DFT (r2SCAN) predicts that Al2GaScN4 (P4mm) (under uniaxial strain of +2% in the [001] direction) has a theoretical E_g of 1.17 eV.

DFT (PBE) gives Al3GaN4 (I-42m) ((100) in-plane biaxial strain of -3%) a mean atomic volume of 10.6 A^3/atom.

DFT (PBEsol) predicts that InRu2W (Fm-3m) has a lowest Γ-point phonon frequency excluding acoustic modes (imaginary reported as negative) of 92.66 cm-1.

DFT (PBE) predicts that cubic magnesium germanide (P = 1.5 GPa) has a mean atomic volume of 21.4 A^3/atom.